Simulation summary

With LMBJ, we obtain for CsNa₂H₃ in Immm an effective mass of electrons of 0.61 m_e.
Calculations on ScInOSe₂ in P4/nmm with PBEsol yield a ΔEf of -1.67 eV/atom.
Calculations on Fe2AlGa3 in C2 with PBEsol (remark: doubtful) yield a G_VRH of 81.93 GPa, a Hill Young's modulus EH of 204.4 GPa, a highest Γ-point phonon frequency of the simulation cell of 394.5 1/cm, a Poisson's ratio (Voigt–Reuss–Hill average) of 0.247, a vL (polycrystal) of 5.667 km/s and a vt (polycrystal) of 3.284 km/s.
With WC, we obtain for Cu₂SiTe₂S in Cm an electronic density of states near the Fermi level (within about 0.4 eV) of 0.290 states/eV per atom.
With PET-OMAD-S (machine-learned potential), we obtain for HfZrCTe in P6̄m2 a lowest optical phonon frequency at Γ (imaginary shown as negative) of 72.75 1/cm.
Calculations on In₂AlNAs₂ in I4̄m2 (-0.5% biaxial strain in the (001) plane) with PBEsol yield a lowest optical phonon frequency at Γ (imaginary shown as negative) of 58.72 1/cm.
Calculations on TaW₂Nb in C2/m with PBEsol yield a lowest optical phonon frequency at Γ (imaginary shown as negative) of 140.1 1/cm, a dimensionless electron–phonon coupling λel-ph of 0.329 and an electron mean free path at room temperature of 13.35 nm.
With r2SCAN+SOC, we obtain for Mo3TiV2C6 in P3m1 an atomic volume of 9.8 Å3/atom.
With TM, we obtain for NaBrF₂ in P6₃/mmc an orientationally averaged effective hole mass (harmonic average) of 1.288 m_e.
Calculations on ZrMnFeP₂ in F222 with MACE-MPA-0 (machine-learned potential) yield an atomic volume of 12.9 Å3/atom.
Calculations on Cd₃Zn₄Se₇ in R3m (+2% biaxial strain in the (0001) plane, other dimensions held) with HSE06 yield a calculated bandgap of 1.66 eV.
With HSE06, we obtain for Li₃YAs₂ in C2/m a calculated bandgap of 0.64 eV.
Calculations on Hf₃ON in R3m with PBEsol yield a lowest optical phonon frequency at Γ (imaginary shown as negative) of 80.94 1/cm.
Calculations on Rb₃NbO₄ in I4/mmm with PBEsol yield a lowest optical phonon frequency at Γ (imaginary shown as negative) of -634.5 1/cm.
Calculations on FrAu₃Se₂ in C2/m with r2SCAN0 yield a calculated bandgap of 3.30 eV.
Calculations on CdZn₃Ge₂O₈ in R3̄m with PET-OMAD-S (machine-learned potential) yield an atomic volume of 10.9 Å3/atom.